First-principles data

ligand redistribution SiH2ICH2CH3(g) + Zn(C2H5)2(g) → SiH2(CH2CH3)2(g) + Zn(C2H5)I(g); PBE0-D3(BJ)//ωB97X-D3(BJ) (remark: not checked against measurements); activation enthalpy at 298 K (from separated reactants, singlet path) 69.4 kJ/mol
homogeneous gas-phase silylation step InF3 + Si2Cl6 → In(SiCl3)F2 + SiCl3F; PBE0-D3(BJ)//ωB97X-D3(BJ) (remark: not checked against measurements); activation enthalpy at 298 K (from separated reactants, singlet path) 15.9 kJ/mol
Ga(CH3CH)(C2H5)2 + OH abstraction channel of the gas-phase O + Ga(C2H5)3 reaction; r2SCAN-D4//ωB97X-D3(BJ) (remark: the same calculation in ωB97M-V missed its lab check on activation energies; the saddle lies below the separated products); activation enthalpy at 298 K (from separated reactants, triplet path) -147.4 kJ/mol
the gas-phase ligand exchange NiCl2 + GeH4 → NiHCl + GeH3Cl; PBE0-D3(BJ)//ωB97X-D3(BJ) (remark: not checked against measurements; the saddle lies below the separated products); activation enthalpy at 298 K (from separated reactants, triplet path) 56.3 kJ/mol
the gas-phase protolysis Ga(CH3)3 + HBr → Ga(CH3)2Br + CH4; CCSD(T)//ωB97X-D3(BJ) (remark: the same calculation in ωB97M-V missed its lab check on activation energies; its basis overbinds saddles with such heavy atoms, so the barrier is probably too low); activation enthalpy at 298 K (from separated reactants, singlet path) 12.9 kJ/mol
gas-phase reaction of the precursor Rh(hfac)(CO) with the co-reactant CH3OH, giving RhH(CH3O)(hfac)(CO) by oxidative addition, hfac: hexafluoroacetylacetonate; ωB97M-V//ωB97X-D3(BJ) (remark: this method missed its lab check on activation energies); activation enthalpy at 298 K (from separated reactants, singlet path) 14.5 kJ/mol
the gas-phase abstraction Ni(tmeda)Cl2 + OH → Ni(CH3N(CH2)CH2CH2N(CH3)CH3)Cl2 + H2O, tmeda: tetramethylethylenediamine; PW6B95-D3(BJ)//ωB97X-D3(BJ) (ωB97X-V for some structures) (remark: the same calculation in ωB97M-V missed its lab check on activation energies; spin-contaminated); activation enthalpy at 298 K (from separated reactants, doublet path) 3.1 kJ/mol
B(CH2)(CH3)2 + HBr abstraction channel of the gas-phase Br + B(CH3)3 reaction; PBE0-D3(BJ)//ωB97X-D3(BJ) (remark: the same calculation in ωB97M-V missed its lab check on activation energies; the saddle lies below the separated products); activation enthalpy at 298 K (from separated reactants, doublet path) 12.8 kJ/mol